{"compound": "Fe2P-type barium dichloride", "method": "PBEsol", "low-frequency dielectric constant": 12, "experiment": "BaCl2 (Pnma): static permittivity = 11.4 (293 K, anhydrous)"}
{"compound": "Ba2Mg3Al", "space_group": "R-3m, No. 166", "method": "r2SCAN", "N(E) within ~0.2 eV of E_F [states/eV per atom]": 0.804}
{"compound": "In2AlPSb2", "space_group": "Cm, No. 8", "system": "at p = 4 GPa", "method": "PBEsol", "wavenumber of the lowest-lying optical phonon at the Brillouin zone centre (negative if imaginary) [1/cm]": 37.76}
{"compound": "NaIF2", "space_group": "P63/mmc, No. 194", "method": "r²SCAN+D3(BJ)", "calculated minimum direct band gap [eV]": 0.974}
{"compound": "Co6SiGe", "space_group": "Fm-3m", "method": "HSE06", "calculated band gap [eV]": 0.0}
{"compound": "WAg2Cu", "space_group": "Pmmm, No. 47", "method": "optB88-vdW", "N(E) within ~0.2 eV of E_F [states/eV per atom]": 0.629, "⟨v_F⟩ [10⁵ m/s]": 3.821}
{"compound": "Sr2Hf3S8", "space_group": "C2/m, No. 12", "method": "r2SCAN", "lattice constant a [angstrom]": 14.33, "cell parameter along the b axis [angstrom]": 7.571, "lattice parameter c [angstrom]": 6.475, "theoretical density [g/cc]": 4.827, "average nearest-neighbour interatomic distance [angstrom]": 2.581, "lattice parameter β (conventional cell) [°]": 108.7}
{"compound": "CaGaP", "space_group": "P4/nmm, No. 129", "method": "SevenNet-l3i5 (machine-learned potential)", "G_H [GPa]": 22.41, "VRH-averaged elastic modulus E [GPa]": 56.62, "single-crystal elastic constant C11 [GPa]": 72.14, "single-crystal elastic constant C12 [GPa]": 39.68, "single-crystal elastic constant C13 [GPa]": 8.11, "single-crystal elastic constant C33 [GPa]": 102.6}
{"compound": "Pb3Ge11", "space_group": "R3m, No. 160", "method": "r2SCAN", "remark": "doubtful; metallic, and in good metals electrons carry most of the heat; the lattice part leaves out scattering by electrons, so may be too high", "κ_L,c(300 K) [W/mK]": 5.093}
{"compound": "Rh2PtCuAl4", "space_group": "C222, No. 21", "method": "HSE06", "atomic volume [Å^3/atom]": 14}
{"compound": "TiPtAl", "space_group": "P63/mmc, No. 194", "system": "-1.2% [11-20] uniaxial strain", "method": "PET-MAD-S 1.6 (machine-learned potential)", "E(ε) − E(0) [meV per atom]": 1.226, "axial stress under uniaxial loading (tensile positive) [GPa]": -2.217}
{"compound": "CaSe3", "space_group": "Aea2, No. 41", "method": "r²SCAN+D3(BJ)", "remark": "doubtful: it includes the strain energy of another functional's geometry", "enthalpy of formation [eV/atom]": -1.1}